Crystal & Symmetry & Case & Method & Remark & Result \\
\hline
ZrS2 & P-3m1 & 1T polytype, in shear on (0001) along [-1100], other stresses relaxed & rev-vdW-DF2 & the indices depend on the axes' setting, which may be turned 180° about c from the usual one & shear stress (true) at 1.4% applied shear strain 0.15 GPa; shear stress (true) at 3.5% applied shear strain 0.39 GPa; shear stress (true) at 7% applied shear strain 0.72 GPa; shear stress (true) at 10.5% applied shear strain 0.89 GPa; shear stress (true) at 12.2% applied shear strain 0.90 GPa; shear stress (true) at 14% applied shear strain 0.89 GPa \\
vanadium aluminum carbide & P63/mmc & Mₙ₊₁AXₙ structure, (10-10) plane sheared along [-12-10], remaining stresses relaxed to zero & RPBE & - & shear stress (true) at 21% applied shear strain 21.4 GPa; shear stress (true) at 24.5% applied shear strain 22.6 GPa; shear stress (true) at 28% applied shear strain 22.2 GPa; shear stress (true) at 31.5% applied shear strain 17.3 GPa \\
CoSi2 & Fm-3m & fluorite-type structure, in shear on (111) along [1-10], other stresses relaxed & r2SCAN meta-GGA & past the first instability in r2SCAN & shear stress (true) at 35% applied shear strain 21.1 GPa; shear stress (true) at 36.8% applied shear strain 21.5 GPa; shear stress (true) at 38.5% applied shear strain 21.3 GPa; shear stress (true) at 42% applied shear strain -3.38 GPa \\
tin & I41/amd & β-Sn-type lattice sheared on (010) toward [001], with every other stress component relaxed & r2SCAN meta-GGA & so low a stress is rough, and there may be a later peak & shear stress (true) at 1.4% applied shear strain 0.39 GPa; shear stress (true) at 3.5% applied shear strain 0.93 GPa; shear stress (true) at 5.2% applied shear strain 1.30 GPa; shear stress (true) at 6.1% applied shear strain 1.43 GPa; shear stress (true) at 7% applied shear strain 1.49 GPa; shear stress (true) at 7.4% applied shear strain 1.48 GPa \\
aluminum phosphide & F-43m & fully relaxed (111)[1-10] shear deformation & RPBE & - & shear stress (true) at 1.4% applied shear strain 0.54 GPa; shear stress (true) at 3.5% applied shear strain 1.34 GPa; shear stress (true) at 7% applied shear strain 2.63 GPa; shear stress (true) at 10.5% applied shear strain 3.82 GPa; shear stress (true) at 14% applied shear strain 4.89 GPa; shear stress (true) at 17.5% applied shear strain 5.80 GPa \\
CdTe & F-43m & in shear on (001) along [110], other stresses relaxed & RPBE & - & shear stress (true) at 21% applied shear strain 3.20 GPa; shear stress (true) at 24.5% applied shear strain 3.50 GPa; shear stress (true) at 26.7% applied shear strain 3.59 GPa; shear stress (true) at 28% applied shear strain 3.58 GPa; shear stress (true) at 28.9% applied shear strain 3.51 GPa; shear stress (true) at 29.8% applied shear strain 3.32 GPa \\
NbN & Fm-3m & under a constant hydrostatic pressure of 4 GPa, in shear on (110) along [1-10], other stresses relaxed, stress and strain counted from the hydrostatic state & DFT (PBEsol) & in r2SCAN the structure is unstable, or nearly so, even before it's strained & shear stress (true) at 1.4% applied shear strain 4.40 GPa; shear stress (true) at 3.5% applied shear strain 10.3 GPa; shear stress (true) at 7% applied shear strain 19.0 GPa; shear stress (true) at 10.5% applied shear strain 25.4 GPa; shear stress (true) at 14% applied shear strain 28.7 GPa; shear stress (true) at 17.5% applied shear strain 29.9 GPa \\
silicon carbide & F-43m & fully relaxed (110)[1-10] shear deformation & r2SCAN meta-GGA & - & shear stress (true) at 42% applied shear strain 42.5 GPa; shear stress (true) at 45.5% applied shear strain 44.0 GPa; shear stress (true) at 49% applied shear strain 45.2 GPa; shear stress (true) at 52.5% applied shear strain 44.4 GPa; shear stress (true) at 56% applied shear strain 39.6 GPa \\
rhodium silicide & P213 & B20 structure, (001)[100] slip system sheared, remaining stresses relaxed & r2SCAN meta-GGA & - & shear stress (true) at 1.4% applied shear strain 1.44 GPa; shear stress (true) at 3.5% applied shear strain 3.57 GPa; shear stress (true) at 7% applied shear strain 6.96 GPa; shear stress (true) at 10.5% applied shear strain 9.96 GPa; shear stress (true) at 14% applied shear strain 12.1 GPa; shear stress (true) at 15.8% applied shear strain 12.6 GPa \\
MoP & P-6m2 & WC-type structure, in shear on (10-10) along [-12-10], other stresses relaxed & r2SCAN meta-GGA & - & shear stress (true) at 21% applied shear strain 17.2 GPa; shear stress (true) at 22.8% applied shear strain 17.1 GPa; shear stress (true) at 24.5% applied shear strain 16.4 GPa \\
indium phosphide & F-43m & ordered alloy with Sb substituting for 1 of 8 P atoms, neutral In8P7Sb supercell, space group F-43m, (111)[11-2] shear, all other stress components relaxed & DFT (PBEsol) & - & shear stress (true) at 21% applied shear strain 3.17 GPa; shear stress (true) at 24.5% applied shear strain 3.31 GPa; shear stress (true) at 26.2% applied shear strain 3.28 GPa; shear stress (true) at 28% applied shear strain 3.11 GPa \\
ruthenium monosilicide & Pm-3m & fully relaxed (112)[-1-11] shear deformation & DFT (PBEsol) & past the first instability in r2SCAN & shear stress (true) at 17.5% applied shear strain 18.4 GPa; shear stress (true) at 19.2% applied shear strain 18.5 GPa; shear stress (true) at 21% applied shear strain 18.3 GPa; shear stress (true) at 24.5% applied shear strain 17.8 GPa \\
silicon nitride & P31c & α-Si3N4-type, (11-20)[0001] shear, other stresses relaxed & DFT (PBEsol) & the indices depend on the axes' setting, which may be turned 180° about c from the usual one & shear stress (true) at 21% applied shear strain 23.8 GPa; shear stress (true) at 24.5% applied shear strain 26.6 GPa; shear stress (true) at 28% applied shear strain 28.1 GPa; shear stress (true) at 28.9% applied shear strain 28.0 GPa; shear stress (true) at 29.8% applied shear strain 25.1 GPa; shear stress (true) at 31.5% applied shear strain 23.8 GPa \\
Rh2 Si1 & Pnma & Co2Si-type, b < a < c, (010)[100] shear, all other stress components relaxed & RPBE & - & shear stress (true) at 1.4% applied shear strain 1.67 GPa; shear stress (true) at 3.5% applied shear strain 4.10 GPa; shear stress (true) at 7% applied shear strain 7.77 GPa; shear stress (true) at 10.5% applied shear strain 10.6 GPa; shear stress (true) at 12.2% applied shear strain 11.6 GPa; shear stress (true) at 14% applied shear strain 12.0 GPa \\
dimolybdenum carbide & Pbcn & ζ-Fe2N-type (a < c < b), shear on the (010) plane in the [100] direction, all other stress components relaxed & RPBE & past the first instability in r2SCAN & shear stress (true) at 17.5% applied shear strain 23.5 GPa; shear stress (true) at 21% applied shear strain 24.6 GPa; shear stress (true) at 24.5% applied shear strain 25.1 GPa; shear stress (true) at 28% applied shear strain 24.1 GPa \\
Cu1 Zn1 & Pm-3m & fully relaxed (112)[-1-11] shear deformation & r2SCAN meta-GGA & so low a stress is rough, and there may be a later peak & shear stress (true) at 6.6% applied shear strain 0.57 GPa; shear stress (true) at 7% applied shear strain 0.50 GPa; shear stress (true) at 10.5% applied shear strain 0.29 GPa \\
ruthenium dioxide & P42/mnm & rutile-type structure, shear on (110) along [001], other stresses relaxed & DFT (PBEsol) & past the peak, where the crystal may have given way; past the first instability in r2SCAN & shear stress (true) at 28.4% applied shear strain 26.6 GPa \\
aluminum nitride & P63mc & ordered alloy with B substituting for 1 of 4 Al atoms, wz-Al3BN4, charge-neutral, SG Cm, B in fully occupied (0001) layers, shear loading on (10-10) along [-12-10], remaining stresses relaxed & DFT (PBEsol) & the cell distorts with no load, and only one orientation of that was followed; B has broken a bond, so the cell is no longer wurtzite & shear stress (true) at 19.2% applied shear strain 10.1 GPa; shear stress (true) at 21% applied shear strain 10.0 GPa; shear stress (true) at 24.5% applied shear strain 8.96 GPa \\
germanium & Fd-3m & ordered alloy with Si substituting for 1 of 16 Ge atoms, neutral Ge15Si supercell, space group F-43m, (111)[11-2] shear, all other stress components relaxed & DFT (PBEsol) & - & shear stress (true) at 21% applied shear strain 4.79 GPa; shear stress (true) at 24.5% applied shear strain 4.84 GPa; shear stress (true) at 28% applied shear strain 4.80 GPa; shear stress (true) at 31.5% applied shear strain 4.58 GPa \\
indium oxide & Ia-3 & bixbyite, sheared along [11-1] on (011) planes, other stresses held at zero & RPBE & - & shear stress (true) at 21% applied shear strain 9.63 GPa; shear stress (true) at 22.8% applied shear strain 9.77 GPa; shear stress (true) at 23.6% applied shear strain 9.77 GPa; shear stress (true) at 24.5% applied shear strain 9.08 GPa \\
BaF2 & Fm-3m & fluorite-type structure, in shear on (111) along [11-2], other stresses relaxed & DFT (PBEsol) & past the peak, where the crystal may have given way; past the first instability in r2SCAN & shear stress (true) at 35.9% applied shear strain 7.59 GPa \\
germanium nitride & P63/m & β-Si3N4 structure, (01-10)[0001] shear, other stress components relaxed & DFT (PBEsol) & - & shear stress (true) at 1.4% applied shear strain 0.93 GPa; shear stress (true) at 3.5% applied shear strain 2.29 GPa; shear stress (true) at 7% applied shear strain 4.49 GPa; shear stress (true) at 10.5% applied shear strain 6.54 GPa; shear stress (true) at 14% applied shear strain 8.42 GPa; shear stress (true) at 17.5% applied shear strain 10.1 GPa \\
GeTe & R3m & polar rhombohedral structure, in shear on (01-1-1) along [10-11], other stresses relaxed & r2SCAN meta-GGA & past the peak, where the crystal may have given way & shear stress (true) at 4.4% applied shear strain 0.82 GPa \\
cobalt monosilicide & P213 & B20 structure, (001)[100] slip system sheared, remaining stresses relaxed & RPBE & - & shear stress (true) at 18.5% applied shear strain 16.0 GPa; shear stress (true) at 19.2% applied shear strain 15.9 GPa; shear stress (true) at 20.1% applied shear strain 15.5 GPa; shear stress (true) at 21% applied shear strain 14.6 GPa \\
rhodium aluminide & Pm-3m & fully relaxed (110)[001] shear deformation & RPBE & past the first instability in r2SCAN & shear stress (true) at 21% applied shear strain 14.0 GPa; shear stress (true) at 24.5% applied shear strain 14.5 GPa; shear stress (true) at 28% applied shear strain 14.5 GPa; shear stress (true) at 31.5% applied shear strain 14.2 GPa \\
Cu3 Sn1 & Pmmn & Strukturbericht D0_a, b < c < a setting, shearing along [100] on (010), other stresses held at zero & DFT (PBEsol) & - & shear stress (true) at 1.4% applied shear strain 0.87 GPa; shear stress (true) at 3.5% applied shear strain 2.08 GPa; shear stress (true) at 7% applied shear strain 3.74 GPa; shear stress (true) at 10.5% applied shear strain 5.05 GPa; shear stress (true) at 14% applied shear strain 5.57 GPa; shear stress (true) at 17.5% applied shear strain 5.74 GPa \\
silica & P41212 & α-cristobalite structure, shear system (010)[100], remaining stresses zero & RPBE & past the first instability in r2SCAN & shear stress (true) at 56% applied shear strain 15.8 GPa; shear stress (true) at 56.9% applied shear strain 16.1 GPa \\
cadmium sulfide & P63mc & wurtzite, (10-10)[-12-10] shear, all other stress components relaxed & RPBE & - & shear stress (true) at 1.4% applied shear strain 0.24 GPa; shear stress (true) at 3.5% applied shear strain 0.59 GPa; shear stress (true) at 7% applied shear strain 1.15 GPa; shear stress (true) at 10.5% applied shear strain 1.67 GPa; shear stress (true) at 14% applied shear strain 2.12 GPa; shear stress (true) at 17.5% applied shear strain 2.50 GPa \\
barium titanate & P4mm & tetragonal perovskite phase, [100] shear on (011), remaining stresses relaxed to zero & DFT (PBEsol) & in r2SCAN the structure is unstable, or nearly so, even before it's strained; the structure may change to another form before the highest stress & shear stress (true) at 15.8% applied shear strain 13.0 GPa; shear stress (true) at 17.5% applied shear strain 13.2 GPa; shear stress (true) at 19.2% applied shear strain 12.8 GPa; shear stress (true) at 21% applied shear strain 12.2 GPa \\
tungsten disulfide & P63/mmc & 2H phase, sheared along [1-100] on (0001), remaining stresses zero & r2SCAN+rVV10 & - & shear stress (true) at 5.7% applied shear strain 0.59 GPa; shear stress (true) at 6.1% applied shear strain 0.56 GPa; shear stress (true) at 7% applied shear strain 0.45 GPa \\
BN & P63mc & wurtzite structure, in shear on (10-10) along [-12-10], other stresses relaxed & r2SCAN meta-GGA & - & shear stress (true) at 1.4% applied shear strain 5.88 GPa; shear stress (true) at 3.5% applied shear strain 14.6 GPa; shear stress (true) at 7% applied shear strain 28.7 GPa; shear stress (true) at 10.5% applied shear strain 41.7 GPa; shear stress (true) at 14% applied shear strain 53.3 GPa; shear stress (true) at 17.5% applied shear strain 63.0 GPa \\
niobium disilicide & P6222 & C40-type, sheared along [0001] on the (11-20) plane, remaining stresses relaxed to zero & r2SCAN meta-GGA & past the first instability in r2SCAN & shear stress (true) at 21% applied shear strain 24.0 GPa; shear stress (true) at 21.9% applied shear strain 23.9 GPa; shear stress (true) at 22.8% applied shear strain 9.80 GPa; shear stress (true) at 24.5% applied shear strain 7.80 GPa \\